First-principles data

At the LDA level, the (100) face of Ru2Co3 (C2/m) (10.9 Å thick) (remark: doubtful) shows a work function of 5.07 eV. According to HSE12, the (010) face of Sc2TiRu3Si3 (Amm2) (5.8 Å thick) has a work function of 3.88 eV.